Simulation summary

Calculations on a Cd atom occupying a Sc lattice site in ordered Sc₀.₄In₀.₄Ga₀.₂N (No. 71) (1 in every 6 substituted) with r²SCAN yield a substitution energy of 6.3 eV.
Calculations on the scandium bismuth oxide Sc₂BiO (No. 129) with SevenNet-l3i5 (machine-learned potential) yield an average volume per atom of 19 A^3/atom.